Computed values

1. B4PAs2Sb (space group Cm, No. 8), (010)-oriented surface, 3.4 Å slab: HSE06 valence band maximum below the vacuum level 5.87 eV
2. SnAu2F8, sheet: r2SCAN+rVV10 electron affinity χ 7.22 eV
3. cubic ZrV2O7 (space group Pa-3, No. 205), zirconium-site rhenium, 1/4 substitution: r2SCAN+rVV10 (remark: doubtful) substitutional energy 6.85 eV
4. CdS (cadmium sulfide) (space group P4_2/mnm, No. 136), (001)-oriented surface, 10.4 Å slab: PBEsol calculated E_gap 1.53 eV; vs measured: bulk CdS (phase not stated): band gap 2.42 eV (direct, bulk)
5. Ba2Pd3AuIn4 (space group C222), La substituting for Ba, 1 in 6: r²SCAN DOS within ~0.4 eV of EF 0.562 states/eV per atom
6. Pb5SSe2Te2 (space group C2/m): HSEsol (remark: doubtful) effective mass of electrons 0.16 mₑ
7. tetragonal SrHfO3 (space group I4/mcm, No. 140), strontium-site silver, 1/6 substitution: SCAN+rVV10 (remark: doubtful: it includes the strain energy of another functional's geometry) substitutional energy 8.16 eV
8. Li8Ba2BiSb3 (lithium barium bismuth antimonide) (space group Pm, No. 6): PET-OMAD-S+D3(BJ) (machine-learned potential) bulk modulus B 32 GPa
9. delta-MoN (space group P6_3mc, No. 186), molybdenum-site silver (site 1 of 2), 1/16 substitution: r²SCAN lattice constant a 5.781 Å, lattice constant c 5.644 Å, average bond length at the dopant site (6 nearest neighbors) 2.320 Å, per-atom volume change ΔV/V0 1.629 %
10. Ca5Ge3O (space group Fmmm), Ga substituting for Ge (site 3 of 3), 1 in 12: LDA (remark: doubtful: it includes the strain energy of another functional's geometry) substitutional energy 0.39 eV
11. ordered Hf0.5Zr0.5S1.5Te0.5 (space group Pm, No. 6), 2D sheet, number of layers: 1: HSE06+D3 calculated direct gap Eg,dir 0.699 eV
12. Fe2Pt (space group Fd-3m), Ir substituting for Pt, 1 in 8: PBEsol+DMFT largest local d moment surviving at long times in the paramagnet 2.144 Bohr magnetons, largest instantaneous d-shell magnetic moment 2.543 Bohr magnetons
13. GdPd2Si3 (space group P6/mmm): PBEsol DOS within ~0.4 eV of EF 0.576 states/eV per atom, spin polarization near the Fermi level -35.41 %, polycrystalline shear modulus in the Voigt-Reuss-Hill approximation 40.16 GPa, Hill Young's modulus EH 109.8 GPa, single-crystal elastic constant C11 183.8 GPa, single-crystal elastic constant C12 120.5 GPa
14. intermetallic RuCo5Ni4 (space group Pm, No. 6), cobalt-site manganese (site 3 of 5), doped with 20% manganese: vdW-DF2 DOS within ~0.4 eV of EF 1.228 states/eV per atom, spin polarization near the Fermi level -10.66 %, total spin moment per cell 12.1 Bohr magnetons, highest spin moment of any atom 2.893 Bohr magnetons
15. Pd2Ge3 (space group Pnma), (001) surface, 9.5 Å film: r²SCAN vacuum work function 4.62 eV
16. Nb2Mo2O11 (niobium molybdenum oxide) (space group R-3m, No. 166), 2D sheet, number of layers: 1: HSE06+D3 (remark: doubtful) directionally averaged hole effective mass (harmonic mean) 1.433 mₑ
17. WMoSSe3 (space group Pmm2), P substituting for S, 1 in 8: SevenNet-l3i5+D3(BJ) (machine-learned potential) substitutional energy 0.91 eV
18. intermetallic Ti2NiAl (space group I4/mmm, No. 139): LDA DOS within ~0.2 eV of EF 1.166 states/eV per atom
19. K2PdF6 (potassium palladium fluoride) (space group P-3m1, No. 164), neutral vacancy on the potassium sublattice, simulation box of 27 atoms: r2SCAN+rVV10 calculated width of the largest electronic gap close to EF 2.484 eV, calculated highest occupied to lowest unoccupied eigenvalue gap 0.000 eV
20. CaScS2 (calcium scandium sulfide) (space group R-3m, No. 166), neutral nitrogen at an interstitial site, simulation box of 28 atoms: r²SCAN maximum change in position of a host atom 0.365 Å
21. Cu2GeSe3 (space group P31m, No. 157), germanium-site bismuth, 1/6 substitution: PBEsol+D3(BJ) (remark: doubtful: it includes the strain energy of another functional's geometry) substitutional energy 0.13 eV
22. Ta5BGe3 (space group P63/mcm), neutral C interstitial, 36-atom cell: HSE12s DOS within ~0.4 eV of EF 0.336 states/eV per atom
23. AlBP2 (space group Pmn2_1, No. 31), neutral vacancy on the aluminum sublattice, 32-atom supercell, elemental reference states: PET-OMat-S (machine-learned potential) formation enthalpy 2.68 eV
24. intermetallic Ba2Pt3PdZn4 (space group P-4m2, No. 115), neutral vacancy on the zinc sublattice (site 3 of 3), simulation box of 30 atoms: HSE06 DOS within ~0.4 eV of EF 0.245 states/eV per atom
25. SrLaRh2N2 (strontium lanthanum rhodium nitride) (space group P-4m2, No. 115), neutral vacancy on the nitrogen sublattice, simulation box of 24 atoms: r2SCAN-L DOS within ~0.4 eV of EF 0.600 states/eV per atom
26. intermetallic Ta3Mo (space group Pmma, No. 51), (100)-oriented surface, 4.6 Å slab: HSE06 vacuum work function 4.66 eV
27. LaTaN2O (space group Fmm2), Ge substituting for N (4-fold site), 1 in 12: r²SCAN lattice constant a 7.963 Å, b-axis lattice constant 8.020 Å, lattice constant c 8.990 Å, average bond length at the dopant site (2 nearest neighbors) 2.552 Å, per-atom volume change ΔV/V0 8.507 %
28. intermetallic Ta2VW3 (space group P4/mmm, No. 123), (110)-oriented surface, 8.9 Å slab: PET-OMat-S (machine-learned potential) γ_surf 2.73 J m-2
29. Zr3SeTe5 (space group P3m1, No. 156), neutral vacancy on the tellurium sublattice (site 5 of 5), 36-atom supercell, elemental reference states: MACE-MPA-0 (machine-learned potential) (remark: doubtful: it includes the strain energy of another functional's geometry) formation enthalpy 2.12 eV
30. V4InC2Sb (space group P-6m2, No. 187), indium-site mercury, 1/4 substitution: r2SCAN+SOC (remark: doubtful: it includes the strain energy of another functional's geometry) substitutional energy 0.20 eV
31. Hf2Ti2MoIr3 (space group F222): r²SCAN ρ 14.42 g cm⁻³, average distance from each atom to its closest neighbor 2.757 Å, mean Ti–neighbor distance (14 nearest neighbors) 2.944 Å, mean Hf–neighbor distance (14 nearest neighbors) 2.944 Å
32. intermetallic Ba4PdAg3 (space group Pmm2, No. 25), palladium-site platinum, 1/4 substitution: r²SCAN lattice constant a 4.609 Å, b-axis lattice constant 4.887 Å, lattice constant c 12.34 Å, average bond length at the dopant site (2 nearest neighbors) 3.012 Å, per-atom volume change ΔV/V0 -0.380 %